1. gaseous NbF5(PMe3): PBE0-D3(BJ) permanent dipole moment 6.03 D, HOMO energy level -8.07 eV, calculated energy difference between the LUMO and the HOMO 5.78 eV, E_ZPVE 329.6 kJ/mol, entropy at 298 K and standard pressure 518 J/(mol K), strongest IR band position (harmonic) 663 1/cm
2. the aqueous reaction H2O + SiH(OH)(GeH3)2 → SiH(OH)2(GeH3) + GeH4, undissociated molecules at 1 mol/L in pure water, no explicit solvent: ωB97M-V/SMD//B3LYP-D4 (remark: checked against only a few measurements) change in Gibbs energy on reaction at 25 °C -95.9 kJ/mol, ΔrE (electronic) -79.5 kJ/mol
3. Co substitutional at the Se site of freestanding single-layer 2H-WSe₂: HSE06 (remark: may be a broken-symmetry spin state; such sites, shapes and spins missed their lab check) total magnetic moment (spin only) in charge state 0 1 Bohr magnetons
4. rutile tin(IV) oxide (P4₂/mnm), substitutional titanium on the tin site: DD-RSH-CAM (remark: this method missed its lab check on levels) zero-phonon line (ZPL) for electron capture at q = +1 2.70 eV, dFC (electron capture, initial charge state +1) 1.42 eV, avg. phonon energy (e⁻ capture at q = +1) 51 meV, lower bound to the Huang-Rhys S factor for electron capture at a centre in charge state +1 27.6, classical NMP barrier (e⁻ capture, initial charge state +1) 0.29 eV, vertical emission energy for radiative electron capture by the +1 state 1.28 eV
5. fluorine-terminated m-HfO₂(1̄11) with a F surface density of 18.3 nm⁻², ligand transfer F* + Si(CH3)4 → CH3* + SiF(CH3)3, which hands CH3 to a top Hf atom (originally bonded to 5 F and 3 O), surface unit cell of 1.31 nm²: transition-state theory on ωB97M-V//r2SCAN+rVV10 (remark: r2SCAN+rVV10 missed its lab check on barriers; a higher saddle may lie on the way; other bonds change too; the products lie above the transition state; the starting site has a lower form; the surface is metastable, as it has a lower form) log10 of the gas-surface reaction rate per open site in s⁻¹ at 1 Torr and 150 °C, gas phase as the initial state -12.6, log10 of the gas-surface reaction rate per open site in s⁻¹ at 1 Torr and 250 °C, gas phase as the initial state -10.1, log10 of the gas-surface reaction rate per open site in s⁻¹ at 1 Torr and 350 °C, gas phase as the initial state -8.3, log10 of the rate constant (s⁻¹) from the adsorbed state at 150 °C -6.4, log10 of the rate constant (s⁻¹) from the adsorbed state at 250 °C -3.1, log10 of the rate constant (s⁻¹) from the adsorbed state at 350 °C -0.8
6. octafluorocyclobutane adsorbed on hydroxylated wurtzite ZnO(10-10), with 3.0 terminal OH, 3.0 bridging OH and 3.0 H2O per nm², 0.75 intact molecules per nm²: r2SCAN+rVV10 min. nonbonded d(F···Zn), F in adsorbate, Zn in surface 3.11 Å
7. adsorbed N₂ on clean Pnma NiSi(010), with b the shortest cell edge, 0.89 intact molecules per nm²: rev-vdW-DF2 (remark: may include a relaxation of the slab itself; the thin slab distorts; the surface is metastable, as it has a lower form) shortest N_ads–Ni_surf bond distance 1.88 Å
8. the reaction Al(CH3CH(CH2)CH3)F* → AlF* + CH3CH(CH2)CH3* on Al-terminated γ-TiAl(110): optB88-vdW//rev-vdW-DF2 (remark: the same calculation in rev-vdW-DF2 missed its lab check; the top lies below the separated reactants or products) transition-state energy relative to the adsorbed reactant 0.53 eV
9. O₂ interstitial in amorphous InGaZnO₄ with a low mass density of 5.53 g cm⁻³, next to a void, where at charge 0 it settles as molecular O₂ in the triplet state, both O atoms lacking bonds to metal cations: HISS (remark: a learned potential made the glass; not checked against measurements, and a related check on crystals missed; one site in one model) (0/-) CTL below the CBM 1.07 eV
10. adsorbed HCl on Si/Ti-terminated Ti₅Si₃(0001): r2SCAN+rVV10//rev-vdW-DF2 (remark: the same calculation in rev-vdW-DF2 missed its lab check on binding energies; run without spin, with rev-vdW-DF2's change with spin added; the program warned about an electronic state) harmonic ΔG_ads at 200 °C, 10 Pa 0.48 eV, harmonic ΔG_ads at 300 °C, 10 Pa 0.68 eV, harmonic ΔG_ads at 400 °C, 10 Pa 0.88 eV
11. Si dangling-bond defect (nearest neighbors: two O, one Si) near the Si₀.₇₅Ge₀.₂₅(110)/SiO₂ interface with the Si₀.₇₅Ge₀.₂₅ epitaxially strained to Si, 1.4 Å into the amorphous SiO2 from interface 1, total charge 0, reaction: Si-H → bare Si + H in a nearby bond: RPBE + transition-state theory with a kT/h prefactor (remark: one path at one site in one model; the bonds that change differ from those named; a lower spin state wasn't relaxed; the same calculation in HSE06 missed its lab check) common logarithm of the forward rate coefficient in s⁻¹, with zero-point correction, at 125 °C -22.4, common logarithm of the forward rate coefficient in s⁻¹, with zero-point correction, at 400 °C -7.7, zero-point-corrected log10 of the reverse reaction rate in s⁻¹ at 125 °C 6.8, zero-point-corrected log10 of the reverse reaction rate in s⁻¹ at 400 °C 9.5
12. reaction CH3OH(g) → 1/4 CO2(g) + 3/4 CH4(g) + 1/2 H2O(g): RPBE//rev-vdW-DF2 (remark: not checked against measurements) reaction energy (electronic) -0.78 eV, reaction free energy ΔG(T = 200 °C, pi = 1 bar for each gas) -1.09 eV, reaction free energy ΔG(T = 300 °C, pi = 1 bar for each gas) -1.15 eV, reaction free energy ΔG(T = 400 °C, pi = 1 bar for each gas) -1.20 eV
13. gas-phase dissociative electron attachment e⁻ + TeH(NMe2) → TeH⁻ + NMe2: r2SCAN-D4//ωB97X-D3(BJ) (remark: not checked against measurements) reaction threshold energy from thermochemistry at 0 K -0.55 eV
14. bare W(110) slab, bis(2,4-dimethylpentadienyl)ruthenium adsorbed, 1.13 nm² surface unit cell: r2SCAN+rVV10 (remark: crowded by its periodic images; the adsorbed molecule has a nearly broken bond) closest approach of the molecule's Ru to any surface W atom 2.57 Å, closest approach of the molecule's C to any surface W atom 2.17 Å, closest approach of the molecule's H to any surface W atom 1.95 Å, maximum Ru-C bond elongation upon adsorption 84 %, net Bader charge of the adsorbed molecule -2.98 e
15. the gas-phase reaction TaCl4(NiPr2) → TaHCl4 + iPrN=CMe2: r2SCAN-D4//PBE0-D3(BJ) (remark: not checked against measurements) ΔH_298K for the reaction 181.0 kJ/mol
16. α-cristobalite SiO2(101) with 4.9 single silanols per nm², adsorbed product of the step Hf-O-H* + HfCl4 → Hf-O-HfCl3* + HCl (earlier: HfCl4 binds at O-H and loses Cl as HCl, then H2O replaces the grafted group's Cl with OH, releasing HCl (three times)), coverage 0.61 per nm²: r2SCAN on r2SCAN+rVV10 geometries (remark: the product may have lower forms) adsorbate-induced vacuum level shift relative to the adsorbate-free surface -0.03 eV
17. gas-phase dissociative electron attachment e⁻ + AlHMeCl → AlHMe⁻ + Cl: CCSD(T)//ωB97X-D3(BJ) (remark: not checked against measurements) reaction threshold energy from thermochemistry at 0 K 4.22 eV
18. CH₃F/c-TaN(100), clean surface, distorted, coverage 0.65 per nm², reacted: split into CH3 (on Ta) and F (on Ta), 1 C-F bond opened: rev-vdW-DF2 (remark: the same calculation in r2SCAN+rVV10 missed its lab check; the thin slab distorts; the surface is metastable, as it has a lower form; other products may be lower) reactive chemisorption energy, gas-phase reference (negative = exothermic) -3.33 eV
19. amorphous In-Zn oxide (In:Zn = 1:3), O atom (bonded to 4 Zn; 3.45 Å from the defect) at an O vacancy holding one H (charge +1; as H on metal; the missing O was bonded to 4 Zn; nearest metals Zn at 1.7 Å, Zn at 2.0 Å, Zn at 2.4 Å, Zn at 2.6 Å and Zn at 3.4 Å): HSE06 on r2SCAN geometries (remark: such values missed their lab check; a learned potential made the glass; includes a lasting rearrangement of the glass) oxygen-17 quadrupolar coupling C_Q -2.10 MHz
20. bare Cu(100), MoF6 adsorbed, 1.01 nm² cell: rev-vdW-DF2//r2SCAN+rVV10 (remark: this method missed its lab check on desorption) energy of molecular adsorption, with negative values meaning bound -1.12 eV
21. reaction Si₃H₈* + Br* → SiH₃SiH₂SiH₂* + HBr* on Si-terminated TaSi₂(101̄2): harmonic transition-state theory on rev-vdW-DF2 (remark: this method missed its lab check on barriers) log₁₀(k1/s⁻¹), forward step, per site with θ = 1 for each adsorbed reactant, T = 200 °C -1.2, log₁₀(k1/s⁻¹), forward step, per site with θ = 1 for each adsorbed reactant, T = 300 °C 1.5, log₁₀(k1/s⁻¹), forward step, per site with θ = 1 for each adsorbed reactant, T = 400 °C 3.4, base-10 logarithm of the per-site reverse rate constant in s⁻¹ at 300 °C and unit coverages 6.0
22. orthorhombic Pca2₁ Hf₀.₅Zr₀.₅O₂, one Hf₁₆Zr₁₆O₆₄ quasi-random supercell as a single-domain (001) film, equibiaxial strain of -2%, Voigt axes set with 1 on the long axis and 3 on the polarization vector counted from the fluorite structure: r2SCAN (remark: not checked against measurements) e33 -0.71 C/m2, e31 -1.02 C/m2, e32 -1.66 C/m2, e15 -0.08 C/m2, e24 0.82 C/m2
23. hafnon (hafnium(IV) silicate), substitutional aluminum on the silicon site, charge 0, spin 1/2, about Cs symmetry, nucleus: Al with 4 O at 1.70 to 1.82 Å, part of the defect, 1.82 Å from the atom with the most spin: r2SCAN on HSE06 geometries (remark: a lower, rearranged state exists; the sign means little, as η is near 1) quadrupole coupling constant CQ(²⁷Al) 12.3 MHz
24. polar orthorhombic (Pca21) ZrO₂ with Sm on 6.25% of the cation sites and compensating vacancies on 1.56% of the O sites, zero stress, one Zr₃₀Sm₂O₆₃ SQS supercell, best unconstrained minimum-energy path found for switching 32 f.u.: r2SCAN+rVV10 (remark: 4f levels left out) transition-state volume per cation 34.44 Å^3, calculated band gap (at the transition state) 3.99 eV